{"compound": "MoCo3B2", "space_group": "P6/mmm, No. 191", "method": "PBEsol", "elastic constant C33 [GPa]": 487.0, "elastic constant C44 [GPa]": 217.1, "Poisson's ratio (Hill average)": 0.262, "longitudinal speed of sound in a polycrystal [km/s]": 7.901, "transverse speed of sound in a polycrystal [km/s]": 4.487, "elastic Debye temperature [K]": 704.1}